Q: What does GGA-PBEsol give for the (100) face of GdCuO$_{3}$ in Pnma (film 9.4 angstroms in thickness)?
A: The calculated E$_{gap}$ is 0.0 eV.

Task: estimate the r²SCAN result for Ag-site Au ($\mathrm{Au_{Ag}}$) (site 2 of 2) in Ag$_{3}$PSe$_{4}$ in Pmn2$_{1}$ (substituted fraction x = 1/12).
Answer: energy of substitution 0.3 eV

Task: estimate the HSE result for La$_{3}$LuO$_{6}$ in Cm (remark: doubtful: the cell and its end members may not have kept one structure).
Answer: formation energy referenced to the P-3m1 phases of Lu$_{2}$O$_{3}$ and La$_{2}$O$_{3}$ 29.86 meV atom⁻¹

Task: estimate the LDA result for the (100) surface of CaPdAgSi2 in I-4m2 (4.2 Å film) (remark: doubtful).
Answer: D(E) averaged from about 0.2 eV below to about 0.2 eV above E$_{F}$ 0.381 states/eV per atom

Task: estimate the MACE-MPA-0 (machine-learned potential) result for Y-site Hf ($\mathrm{Hf_{Y}}$) in MgYAg$_{6}$ in C2/m (substituted fraction x = 1/4).
Answer: energy of substitution 1.1 eV

Q: What does r²SCAN give for the (010) face of Sr$_{3}$SSe$_{2}$ in Immm (film 9.2 angstroms in thickness)?
A: The surface energy per unit area is 0.4 J m-2.

Task: estimate the GGA-PBEsol result for Y$_{4}$Co$_{3}$NiSn$_{2}$ in Cm.
Answer: D(E) averaged from about 0.4 eV below to about 0.4 eV above E$_{F}$ 0.851 states/eV per atom, spin polarisation near the Fermi level -19.51 %, highest spin magnetic moment among all atomic sites 0.746 μ_B and formation energy referenced to the Cmmm phases of Y$_{2}$Ni$_{2}$Sn and Y$_{2}$Co$_{2}$Sn 7.803 meV atom⁻¹

Task: estimate the GGA-PBEsol result for the (001) face of Co$_{5}$Pt$_{2}$ in C2/m (film 11.4 angstroms in thickness).
Answer: D(E) averaged from about 0.2 eV below to about 0.2 eV above E$_{F}$ 1.106 states/eV per atom, spin polarisation near the Fermi level -72.01 % and highest spin magnetic moment among all atomic sites 2.023 μ_B

Q: What does PBE0 give for Sn$_{2}$PbP$_{2}$Se$_{6}$ in P-3 (remark: doubtful: it includes the strain energy of another functional's geometry)?
A: The formation energy referenced to the P-3 phases of Sn$_{3}$P$_{2}$Se$_{6}$ and Pb$_{3}$P$_{2}$Se$_{6}$ is 2.377 meV atom⁻¹.

Task: estimate the r²SCAN result for RhAg$_{5}$Au$_{3}$ in Imm2.
Answer: ρ 13.44 g cm⁻³, average nearest-neighbor distance ⟨d$_{NN}$⟩ 2.835 Å, unit-cell edge length a 4.121 Å, unit-cell edge length b 8.595 Å, unit-cell edge length c 8.601 Å and average nearest-neighbor distance around Au (CN = 12) 2.882 Å

Task: estimate the r²SCAN+rVV10 result for P-site S ($\mathrm{S_{P}}$) in CoPSe (cobalt phosphoselenide) in Pca2$_{1}$ (substituted fraction x = 1/8).
Answer: energy of substitution 0.5 eV

Q: What does r²SCAN0 give for ordered Ba$_{0.5}$Sr$_{1.5}$CuSi$_{2}$O$_{7}$ in Cm?
A: The magnetization M is 0.1 μ_B/atom.

Task: estimate the AM05 result for a neutral vacant Au site ($\mathrm{Vac_{Au}}$) in SrAuBi in F-43m (supercell size: 24 atoms).
Answer: D(E) averaged from about 0.4 eV below to about 0.4 eV above E$_{F}$ 0.219 states/eV per atom

Q: What does r²SCAN give for BaSb2B2O7 in R32?
A: The unit-cell edge length a is 5.101 Å and the unit-cell edge length c is 22.04 Å.

Task: estimate the HSE result for the (11-20) surface of PtNiAgAl3 in P3m1 (8.6 Å film).
Answer: work function Φ 4.4 eV

Q: What does SOGGA give for the (11-20) face of ordered In$_{0.25}$Ga$_{0.75}$P$_{0.25}$As$_{0.75}$ in R3m (film 8.1 angstroms in thickness)?
A: The calculated E$_{gap}$ is 1.1 eV.

Q: What does r²SCAN give for a neutral Mo-on-Ta antisite (next to 4 Mo and 4 Nb) in Ta4NbMo3 in Pmmm (32-atom cell)?
A: The mean radial displacement of the defect's first coordination shell (positive outward) is -0.039 Å and the largest displacement magnitude among host-lattice atoms is 0.059 Å.

Task: estimate the MS0 result for HfTa in Pm-3m.
Answer: D(E) averaged from about 0.4 eV below to about 0.4 eV above E$_{F}$ 1.595 states/eV per atom and ΔE$_{mix}$ vs. Im-3m Ta and Im-3m Hf 109.2 meV atom⁻¹

Task: estimate the SevenNet-l3i5 (machine-learned potential) result for Ru$_{3}$Ni$_{2}$Al$_{5}$ in P2/m.
Answer: ΔE$_{f}$ -0.7 eV/atom

Q: What does GGA-PBEsol give for Fe-site Ru ($\mathrm{Ru_{Fe}}$) in FePd$_{6}$In in P4/mmm (substituted fraction x = 1/4)?
A: The energy of substitution is 0.9 eV.

Task: estimate the r²SCAN result for Al-site Pt ($\mathrm{Pt_{Al}}$) in MoSi2-type Au$_{2}$Al (substituted fraction x = 1/9).
Answer: D(E) averaged from about 0.4 eV below to about 0.4 eV above E$_{F}$ 0.263 states/eV per atom

Q: What does rev-vdW-DF2 give for the (11-20) face of CaTaN$_{2}$ in R-3m (film 9.4 angstroms in thickness)?
A: The work function Φ is 2.8 eV.

Q: What does LDA give for a (001) film of CoPt (about 7 Å thick, with Ni for the outermost Pt)?
A: The magnetization M is 1.2 μ_B/atom.

Q: What does HSE give for the (010) face of MgCd$_{2}$O$_{3}$ in Cc (film 15.6 angstroms in thickness)?
A: The electron affinity (EA) is 4.2 eV.